Simulation summary

When the band of the O-H stretch of weakly hydrogen-bonded OH bonded to Si (one mode per cell) at the reacting site after the step O-H* + SiMe3Cl → O-SiMe2Cl* + CH4 on amorphous SiO$_{2}$ with a surface OH density of 4.1 nm⁻² (1.5 nm² cell) is calculated with PBEsol (remark: one small patch, and a learned potential made the glass; the product may have lower forms), the mean length of the stretching bonds is 0.989 Å.
We ran r²SCAN+rVV10 on the band of the symmetric Si-H stretch of SiH3 bonded to Ge (one mode per cell) at the reacting site after the step Si2H6(g) → SiH3* + SiH3* (at the two atoms of one dimer (bare Si and bare Ge)) on Si(001)-(2×1) surface terminated with hydrogen except at the reaction site (2.4 nm² cell) (remark: the product may have lower forms) and found that its mean length of the stretching bonds is 1.484 Å and its Cartesian force constant between the bond's two atoms (along the bond) is 16.7 eV/Å².
When the band of the symmetric C-H stretch of CH3 bonded to Si (3 modes per cell) at the reacting site after the step C-H* + SiMe3(NMe2) → C-SiMe3* + HNMe2 on diamond(111), with one H on each top C atom (0.9 nm² cell) is calculated with PBEsol (remark: the product may have lower forms), the mean length of the stretching bonds is 1.105 Å.
We ran PBEsol on the band of the Si-H stretch of SiH bonded to Ge (mixed with the Ge-H stretch of GeH bonded to three Ge; one mode per cell) at the reacting site after the step SiH3* → SiH* + H2(g) (at two bonded surface atoms (Ge-SiH3 and Ge-H)) on Ge(110) with adsorbed H covering the rest of the surface (1.4 nm² cell) (remark: the product may have lower forms) and found that its mean length of the stretching bonds is 1.532 Å.
We ran PBEsol on the band of the C-H stretch of CH3 bonded to N (the highest in wavenumber of 3 such; one mode per cell) at the reacting site after the step N-H* + HfCp(NMe2)3 → N-Hf(C5H5)(NMe2)2* + HNMe2 on (0001) surface of β-Si$_{3}$N$_{4}$ bearing 6.0 NH$_{2}$ and 6.0 NH per square nanometer (1.5 nm² cell) (remark: the product may have lower forms) and found that its mean length of the stretching bonds is 1.099 Å.
We ran rev-vdW-DF2 on the band of the O-H stretch of hydrogen-bonded OH bonded to two Al and Hf (the higher in wavenumber of 2 such; one mode per cell) at the reacting site after the step O-HfCl3* + H2O → O-HfCl2(OH)* + HCl (earlier: HfCl4 binds at O-H and loses Cl as HCl) on α-Al$_{2}$O$_{3}$(0001) (hydroxylated, bridging OH: 15.3 nm⁻²) (1.4 nm² cell) (remark: the product may have lower forms) and found that its mean length of the stretching bonds is 0.997 Å.
When the band of the antisymmetric N-C stretch of CH3 bonded to N (mixed with the skeletal bend at Hf bonded to three N and three Ru; one mode per cell) at the reacting site after the step Hf(NMe2)4 → Hf(NMe2)3* + NMe2* on bare ruthenium (0001) substrate (1.0 nm² cell) is calculated with rev-vdW-DF2 (remark: the product may have lower forms), the mean length of the stretching bonds is 1.451 Å.
When the band of the symmetric Si-C stretch of CH3 bonded to Si (one mode per cell) at the reacting site after the step Si-H* + SiMe3(NMe2) → Si-SiMe3* + HNMe2 on 4H-SiC(0001), with one H on each top Si atom (1.0 nm² cell) is calculated with PBEsol (remark: the product may have lower forms), the mean length of the stretching bonds is 1.885 Å.
When the band of the symmetric Hf-Cl stretch of Cl bonded to Hf (one mode per cell) at the reacting site after the step HfCl4 → HfCl3* + Cl* on bare aluminum (111) substrate (1.1 nm² cell) is calculated with PBEsol (remark: the product may have lower forms), the mean length of the stretching bonds is 2.330 Å.